Compound & System & Functional & Remark & Result \\
\hline
initially clean Al(110) after adsorption of 13.3 Cl atoms per nm² & reaction 1/2 Cl2(g) → Cl(surface), cell area 0.90 nm² & r2SCAN+rVV10 & this method missed its lab check; a rebuilt layer, which a real surface needn't reach & mean energy change of the reaction on going from zero to this coverage -2.41 eV; coverage-averaged reaction energy, 8.9 nm⁻² → this coverage -2.28 eV \\
(2×1) Si(100) with H on every dimer atom, one each, after 0.8 nm⁻² of the H is displaced by I & reaction H(surface) + HI(g) → I(surface) + H2(g), cell area 1.18 nm² & rev-vdW-DF2//r2SCAN+rVV10 & r2SCAN+rVV10 missed its lab check on metals & mean energy change of the reaction on going from zero to this coverage -0.96 eV \\
initially bare Cu(110), after adsorbing 16.7 S per nm² & reaction H2S(g) → S(surface) + H2(g), 0.72 nm² cell & RPBE//r2SCAN+rVV10 & r2SCAN+rVV10 missed its lab check; a rebuilt layer, which a real surface needn't reach & mean energy change of the reaction on going from zero to this coverage -0.34 eV \\
HfO$_2$(-111) (monoclinic, initially bare) after O → S substitution at 10.7 nm⁻² & reaction O(surface) + H2S(g) → S(surface) + H2O(g), cell area 1.31 nm² & HSE06//r2SCAN+rVV10 & not checked against measurements; a rebuilt layer, which a real surface needn't reach & mean energy change of the reaction on going from zero to this coverage 0.49 eV; coverage-averaged reaction energy, 6.9 nm⁻² → this coverage 0.96 eV \\